| Formula | Space group | System | Theory | Remark | Result |
|---|---|---|---|---|---|
| a-SiO2 slab with 4.1 surface OH per nm² | - | reaction O-H* + HfCp(NMe2)3 → O-Hf(C5H5)(NMe2)2* + HNMe2 (HfCp(NMe2)3 = (cyclopentadienyl)tris(dimethylamido)hafnium) at a full inhibitor layer of methanesulfonic acid (bound by MeSO3H + OH* → CH3SO3* + H2O; 3.4 per nm²), less one molecule per cell,, 1.45 nm² surface unit cell | r²SCAN+rVV10 | an unconfirmed saddle; one patch of a glass that a learned potential made; the slab has a lower form | transition-state H–N distance (reacting atoms) 1.02 Å; transition-state Hf–O distance (reacting atoms) 3.01 Å; transition-state O–H distance (reacting atoms) 2.15 Å; transition-state Hf–N distance (reacting atoms) 2.32 Å |
| AlIr | Pm-3m | free-standing [100] NW (diameter 0.59 nm), 6 atoms/cell, cell formula Al3Ir3 | r2SCAN | this method missed its lab check on elements' work functions; magnetic here, unlike the bulk, perhaps spuriously | WF 4.47 eV |
| wet-etch step in which liquid water breaks the SiH(OH)-Si bond on a Si(100)-like edge of the H-capped Si10 cage | - | microsolvated by 3 additional waters, in pure water, direct adduct-free channel | ωB97M-V/SMD//B3LYP-D4 | this method missed its lab check | largest free energy barrier at 25 °C measured from the reactants or any preceding minimum 78.9 kJ/mol; decadic logarithm of the Eyring–Polanyi rate per bond in s⁻¹ at 25 °C in neat water -1.0 |
| elementary step Ti(NH2)Br* + H* → Ti(NH2)* + HBr* on N/Ti-terminated TiN(100) | - | - | harmonic transition-state theory on rev-vdW-DF2 | this method missed its lab check on barriers; freeing the products takes more than this barrier; a lower minimum lies just before the saddle; a reactant or product has no intact minimum | log10 k_fwd (s⁻¹ per site, unit coverages) at 200 °C -16.1; log10 k_fwd (s⁻¹ per site, unit coverages) at 300 °C -10.9; log10 k_fwd (s⁻¹ per site, unit coverages) at 400 °C -7.3 |
| P21/c ZrO2 with 6.25% of the cations replaced by Sc and 6.25% by Nb | - | zero pressure, one Zr28Sc2Nb2O64 SQS | r2SCAN | not checked against measurements | relative energy (polar Pca2_1 phase = 0) -50.1 meV per formula unit |
| SiH4 adsorbed at the bare WC(0001) surface terminated by W atoms | - | adsorbed without dissociation, 1.14/nm² | rev-vdW-DF2 | the same calculation in r2SCAN+rVV10 missed its lab check; at best metastable, as a reacted form is lower in r2SCAN+rVV10 | adsorption energy, defined as E(adsorbate/surface) − E(surface) − E(free adsorbate) -2.73 eV |
| uncovered (111) face of In2O3 in its bixbyite form | - | surface O atom (bonded to In, and to Mo of the adsorbate; 1.0 Å above the adsorbate-free surface's top heavy atom) beside reacted MoO2Cl2 (split into ClMoO2 (on In and O) and Cl (on In)), 0.56 nm⁻² coverage | r²SCAN ΔSCF on r²SCAN+rVV10 geometries | its lab check passed, but had no case like this; other products may be lower | E_B(O 1s) (adsorbate-free surface E_vac = 0, calibrated to one experimental line) 536.49 eV; XPS chemical shift of O 1s from the substrate component 1.55 eV; O 1s core-level shift excluding final-state screening, relative to the same line of the substrate 1.27 eV; relaxation contribution to the O 1s chemical shift with respect to the substrate peak 0.28 eV |
| reaction Rh(EtCp)(cod)* + O* → Rh(cyclo[CH2CH2CHCHCH2CHCHCH])(EtCp)* + OH* on Rh(211) | - | cod: 1,5-cyclooctadiene | rev-vdW-DF2 | this method missed its lab check | barrier height from the separately adsorbed reactants 1.55 eV |